Calculated properties

B3LYP predicts that Cu8Al7BO16 (R-3m) has a net moment of 0.0 μB/atom.
DFT (r2SCAN) predicts that ZrFeCo (Imma) has a largest atomic moment of 2.56 μB, a magnetisation of 0.75 T, a size of the spin polarisation at Fermi level of 14 % and a lead of parallel spins over the best other order of 35 meV per magnetic atom.
r2SCANh gives MgHg12Cd11O24 (C2/m) a volume of 16 Å³/atom.
hybrid DFT (HSE06) predicts that Bi2ZnO5 (Pbca) has a computed least direct gap of 1.40 eV.
DFT (r2SCAN) predicts that Fe2ScSe4 (P-1) has an energy of formation of -0.9 eV/atom.
r2SCAN+rVV10 predicts that the hydrogen interstitial (H(i)) in Hg2BeTe3 (Cmc21) (remark: may include the filling of a band) has a binding energy of one added H atom of -1.76 eV.
DFT (r2SCAN) gives the Pr2HoSi2 (0 0 1) surface (P4/mbm) a surface energy of 1.3 J/m2.
BEEF-vdW, on RPBE's structures predicts that the HfZr3BN3 (1 0 0) surface (Pm-3m) has an adsorption energy of H by BEEF-vdW of -0.28 eV, an adsorption energy of OH by BEEF-vdW of -1.51 eV and an adsorption energy of H less that of OH by BEEF-vdW of 1.24 eV.
DFT (r2SCAN) gives BiSc16Ge15O56 (R-3m) an energy of formation of -2.7 eV/atom.
DFT (PBEsol) predicts that La3TeS2 (P-3m1) has a bulk modulus of 78 GPa.
DFT (r2SCAN) gives the Nb2Mn3Co (10-10) surface (P63/mmc) a surface energy of 2.3 J/m2.
DFT (r2SCAN) gives CuRu2O6 (P321) (remark: the magnetic order is undecided) a net moment of 0.1 μB/atom.
DFT (r2SCAN) predicts that the BiHgO3 (10-17) surface (R-3c) has a surface energy of 0.4 J/m2.
DFT (r2SCAN) gives the V6Si5 (0 0 1) surface (Ibam) a work function of 3.8 eV.
r2SCAN+rVV10 gives Zr3Cd3N (Fd-3m) a shear modulus of 66 GPa and a Young's modulus of 169 GPa.
r2SCAN+rVV10 predicts that Cu2ZnGeTe3Se (Cm) has a volume of 25 Å³/atom.